crystal & symmetry & case & functional & γ_surf [J/m2] \\
\hline
SnTe & P63/mmc & (11-20) face, 10.8 Å thin film & PBEsol & 0.37 \\